| Crystal | Symmetry | System | Method | Remark | Result | observed |
|---|---|---|---|---|---|---|
| Pb4SnSe2Te3 | R3m | at 4 GPa | DFT-HSE06 | - | lattice constant a 4.373 angstrom; unit-cell parameter c 53.55 angstrom; ρ 8.360 g/cm^3; average nearest-neighbour interatomic distance 3.068 angstrom; shortest Se–neighbor distance in the first coordination shell 3.016 angstrom; maximum first-shell bond length around selenium 3.038 angstrom | - |
| Ag2CuSnSe4 | I-4 | - | GAM | doubtful: it includes the strain energy of another functional's geometry | ΔEf -0.11 eV atom⁻¹ | - |
| AuGe4P2 | C2/m | - | SevenNet-0 (machine-learned potential) | without LO-TO splitting | highest Γ-point phonon frequency 286 cm^-1 | - |
| Yb2AgAuIn4 | Amm2 | +3% uniaxial strain parallel to [010] | DFT-PBEsol | - | volume 22.9 Å³/atom | - |
| FeCoNi2 | I4/mmm | (001) plane strained biaxially by +1.2% | DFT-r2SCAN | - | strain component in the direction normal to (001) -1.165 % | - |
| Ni2P | I4/mcm | - | RPA@r2SCAN | - | ΔEf -0.17 eV atom⁻¹ | Ni2P (hexagonal, P-62m): formation enthalpy = -184.9 kJ/mol (298 K) |
| KBe4As2P | R-3m | same cell size and shape as RbBe4As2P | DFT-HSE06 | - | average nearest-neighbour interatomic distance 2.360 angstrom; mean bond length between the K site and its 18 nearest neighbours 3.640 angstrom | - |
| NbMoPtAl5 | Pmm2 | - | DFT-r2SCAN | - | volume 15.3 Å³/atom | - |
| PdInSn4 | P4/mmm | - | DFT-PBEsol | - | density of states N(E) averaged over approximately EF ± 0.2 eV 0.432 states/eV per atom; elastic stiffness constant C11 86.91 GPa; elastic stiffness constant C12 56.59 GPa; elastic stiffness constant C13 50.04 GPa; elastic stiffness constant C33 85.45 GPa; elastic stiffness constant C44 -6.98 GPa | - |
| Sc3Pd4Zn2 | C2/m | - | DFT-r2SCAN | - | volume 16.8 Å³/atom | - |
| Ca4Hf3RuO12 | P4/mmm | - | BEEF-vdW | - | density of states N(E) averaged over approximately EF ± 0.4 eV 0.132 states/eV per atom; spin polarization around the Fermi energy -45.62 %; largest local magnetic moment (spin contribution) 1.458 μ_B | - |
| hcp nickel | P6_3/mmc | (10-10) plane strained biaxially by -3% | DFT-r2SCAN | - | wavenumber of the lowest-lying optical phonon at the Brillouin zone centre (negative if imaginary) 114.3 cm^-1 | - |